transition-state theory on r2SCAN+rVV10 gives the reaction Si-CH3 + HCl → Si-Cl + CH4 of one molecule with one Si-CH3 bond in carbon-doped oxide (SiCOH) with one CH3 for every three Si (amorphous Si30C10O55H30 model) (attack at the Si of one SiO3C1 unit, 1.83 Å bond taken as typical, leaving C attached to 3 H and 1 Si at 109°, 111° and 112° to this bond) (remark: not checked against measurements; the glass is a bond-switching model; may be several orders of magnitude too high; no tunnelling or back reaction) a log10 of the rate constant in s⁻¹ from the pre-reaction complex at 25 °C of -20.9 and a log₁₀ of the pseudo-first-order rate constant per bond in s⁻¹, in equilibrium with gas at 1 bar and 25 °C of -24.7. transition-state theory on ωB97M-V//PBE0-D3(BJ) with Lindemann falloff gives the gas-phase reaction Al(CH2CHCH2)Cl2 → Al(CH2CHCH)Cl + HCl (remark: this method missed its lab check on main-group rates; the saddle lies below the separated products) a log10(k/s⁻¹) at 300 °C and 100 Pa N2 of -7.8.